We ran DFT-HSE06 on CsAlSe2 (C2/c) and found that its lattice parameter a is 7.924 angstrom, its b-axis lattice constant is 12.82 angstrom, its lattice parameter c is 6.061 angstrom, its ρ_calc is 3.708 g/cm^3, its average nearest-neighbour interatomic distance is 2.753 angstrom and its interaxial angle β in the conventional cell is 112.4 degrees.
We ran DFT-r2SCAN on Ga4As3Sb (I-42m) and found that its lattice parameter a is 5.787 angstrom and its lattice parameter c is 11.56 angstrom.
When Mo4S3Te5 (Cm) is calculated with r²SCAN+rVV10, the lattice parameter a is 28.02 angstrom, the b-axis lattice constant is 3.400 angstrom, the lattice parameter c is 5.881 angstrom, the ρ_calc is 6.776 g/cm^3, the average nearest-neighbour interatomic distance is 2.545 angstrom and the interaxial angle β in the conventional cell is 102.0 degrees.
When Au6CaGe2 (P4/mmm) is calculated with DFT-r2SCAN, the lattice parameter a is 4.482 angstrom and the lattice parameter c is 8.603 angstrom.
We ran DFT-r2SCAN on Hf substituting for In (site 1 of 2) in In2GaAl3P6 (P3m1) (1 in 6) and found that its lattice parameter a is 3.955 angstrom, its lattice parameter c is 19.61 angstrom, its average distance from the dopant site to its 4 nearest neighbors is 2.479 angstrom and its atomic volume change ΔΩ/Ω0 is 0.237 %.
When Y_Sc in Pd6HfSc (P63/mmc) (on 1 of 4 sublattice sites) is calculated with DFT-r2SCAN, the lattice parameter a is 5.642 angstrom, the lattice parameter c is 9.246 angstrom, the average distance from the dopant site to its 12 nearest neighbors is 2.858 angstrom and the atomic volume change ΔΩ/Ω0 is 1.101 %.
When Cd_Y in delafossite CuYO2 (R-3m) (on 1 of 7 sublattice sites) is calculated with DFT-r2SCAN, the lattice parameter a is 3.505 angstrom, the lattice parameter c is 17.25 angstrom, the average distance from the dopant site to its 6 nearest neighbors is 2.356 angstrom and the atomic volume change ΔΩ/Ω0 is -0.292 %.
When Mg_Cu in θ-CuAl2 (x_Mg = 25%) is calculated with DFT-r2SCAN, the lattice parameter a is 6.142 angstrom, the lattice parameter c is 4.920 angstrom, the average distance from the dopant site to its 10 nearest neighbors is 2.685 angstrom and the atomic volume change ΔΩ/Ω0 is 7.443 %.
We ran DFT-HSE06 on S_Br (3-fold site) in CaLi2Br4 (C2/m) (on 1 of 20 sublattice sites) and found that its lattice parameter a is 13.88 angstrom, its b-axis lattice constant is 4.303 angstrom, its lattice parameter c is 7.092 angstrom, its avg. dopant–NN distance is 2.412 angstrom and its atomic volume change ΔΩ/Ω0 is -0.131 %.
We ran DFT-r2SCAN on In_Sn in Sn2Pd9V (P4/mmm) (on 1 of 4 sublattice sites) and found that its lattice parameter a is 3.956 angstrom, its lattice parameter c is 11.89 angstrom, its average distance from the dopant site to its 12 nearest neighbors is 2.828 angstrom and its atomic volume change ΔΩ/Ω0 is -0.109 %.
We ran DFT-r2SCAN on Cd_Al (site 2 of 2) in Al2NiNb (I-4m2) (x_Cd = 10%) and found that its lattice parameter a is 3.846 angstrom, its lattice parameter c is 8.018 angstrom, its average distance from the dopant site to its 12 nearest neighbors is 2.877 angstrom and its atomic volume change ΔΩ/Ω0 is 2.067 %.
When a vanadium atom occupying a Ti lattice site (site 2 of 2) in In2Ti3Se6 (C2/m) (on 1 of 9 sublattice sites) is calculated with DFT-PBEsol, the lattice parameter a is 6.132 angstrom, the b-axis lattice constant is 10.65 angstrom, the lattice parameter c is 7.911 angstrom, the average distance from the dopant site to its 6 nearest neighbors is 2.547 angstrom and the atomic volume change ΔΩ/Ω0 is -0.276 %.